Calculated properties

We ran GAM on GaCu4Pd7(10-10) surface (P-3m1, no. 164) (thickness t = 11.0 Å) (remark: doubtful: it includes the strain energy of another functional's geometry) and found that its surface energy σ is 1.3 J/m².

We ran PBEsol on neutral P on the Pt site (P_{Pt}) in Pt2LaSrP2 (P63/mmc, no. 194) (36-atom supercell, referenced to the pure elements) and found that its formation energy E_f is 1.2 eV.

We ran N12 on Y5Te(110) surface (P4/mmm, no. 123) (thickness t = 8.0 Å) and found that its average DOS within approximately ±0.2 eV of the Fermi level is 1.586 states/eV per atom.

When AlCo2Si2 (P-3m1, no. 164) is calculated with HSE06, the calculated band gap Eg is 0.0 eV.

When As4O2SeS3 (Cm, no. 8) is calculated with SevenNet-0+D3(BJ) (machine-learned potential) (remark: doubtful: the cell and its end members may not have kept one structure), the As2OS2–As2OSe2 mixing energy (C2/m endmembers as reference) is 2.744 meV/atom.

When a thin (001)-oriented layer of Ni2Nb (film thickness ~11 Å, plane indexed on the ordered lattice) is calculated with PBEsol, the unit-cell edge length a is 4.466 Å, the length of lattice vector b is 7.778 Å, the mean distance to the closest neighbouring atom is 2.489 Å and the thickness excluding van der Waals radii is 8.851 Å.

When Al2GaN2P(11-20) surface (P3m1, no. 156) (thickness t = 10.0 Å) is calculated with PBEsol, the surface energy σ is 0.7 J/m².

We ran SevenNet-0 (machine-learned potential) on Sc4CNO2 (I4/mmm, no. 139) and found that its polycrystalline shear modulus in the Voigt-Reuss-Hill approximation is 91.65 GPa, its isotropic Young's modulus in the Voigt–Reuss–Hill (VRH) scheme is 235.3 GPa, its elastic stiffness constant C11 is 305.3 GPa, its elastic stiffness constant C12 is 130.0 GPa, its elastic stiffness constant C13 is 96.49 GPa and its elastic stiffness constant C33 is 379.5 GPa.

When Nb2TiC (P63/mmc, no. 194) is calculated with PBEsol+DMFT, the calculated band gap Eg is 0.0 eV.

When Bi-site As (As_{Bi}) in BiCu4Mg (F-43m, no. 216) (substitution level 1/4) is calculated with r²SCAN, the unit-cell edge length a is 7.104 Å, the average distance from the impurity site to the 16 nearest atoms is 2.922 Å and the change in cell volume per atom is -2.314 %.

When Zn3Mg2S2Te3 (R3m, no. 160) is calculated with PBEsol (remark: without LO-TO splitting), the highest-frequency Γ mode without LO–TO splitting is 329 cm^-1.

Experiment gives bulk CuAlSe2 (I-42d) a band gap of 2.67 eV (direct). When the (11-20) surface of CuAlSe2 (R3m) (9.9 Å film) is calculated with HSEsol, the calculated smallest valence-to-conduction band gap at the same k-point is 1.511 eV.